Crystal, Symmetry, System, Functional, Result
orthorhombic AgMnTiSe4, #74, -, PBEsol, formation energy -0.61 eV per atom
CoAlF6, R-3, on the lattice of IrAlF6, r2SCAN, average nearest-neighbor distance ⟨d_NN⟩ 1.823 Å; Co-site bond length averaged over the 6 nearest neighbours 1.914 Å
Au7Zn2, P-31m, on the lattice of Au7Ni2, PBEsol, mean density of states in a window of roughly ±0.2 eV centred on E_F 0.305 states/eV per atom
BeZnTe2, Pm, -, r2SCAN, average volume per atom 25.5 A^3/atom
monoclinic K2CaSnO4, #10, -, PBEsol, formation energy -2.04 eV per atom
rhombohedral MgVBr6, #148, "(0001) biaxial strain, ε = +3%", HSEsol, largest local magnetic moment (spin contribution) 1.216 μB
cubic PtCuGaCd, #216, -, HSE06, average volume per atom 15.5 A^3/atom
monoclinic Mg2SnCdSe4, #12, "(010) biaxial strain, ε = +0.75%", r2SCAN, E(ε) − E(0) 0.859 meV atom⁻¹; mean in-plane stress (negative in compression) 0.864 GPa
trigonal Li2NiO2, #164, parallel spins, SOGGA, magnetic moment per atom 0.40 Bohr magnetons per atom
cubic Ag3TlZrS4, #215, -, r2SCAN, hole effective mass m_h* harmonically averaged over directions 0.814 m_0
monoclinic Au2Cu4Sn3, #12, -, PBEsol, mean density of states in a window of roughly ±0.2 eV centred on E_F 0.299 states/eV per atom
hexagonal VSi2, -, +2% [0001] uniaxial strain, HSE06, mean density of states in a window of roughly ±0.2 eV centred on E_F 0.343 states/eV per atom
TaCo2Ni, I-4m2, -, HSE06, mean density of states in a window of roughly ±0.2 eV centred on E_F 0.328 states/eV per atom; spin polarization P close to the Fermi level -15.72 %; largest local magnetic moment (spin contribution) 2.002 μB
cubic MgNbFeAl, #216, lattice parameters set to MgNbRuAl values, N12, VRH shear modulus G 46.52 GPa; VRH-averaged elastic modulus E 121.4 GPa; elastic stiffness c11 156.0 GPa; elastic stiffness c12 77.45 GPa; elastic stiffness c44 52.08 GPa
CO2, R-3m, at 1 GPa, HSE06+D3, calculated band gap E_g 8.46 eV
orthorhombic Sn3GeO8, #71, -, HSE06, strong-absorption onset (α = 10 μm⁻¹) 5.137 eV; spectral reflectance at 589 nm 9.574 %; refractive index n (λ = 589 nm) 1.896; extinction coefficient at 589 nm 0.000; refractive index n (λ = 193 nm) 2.101; extinction coefficient at 193 nm 0.255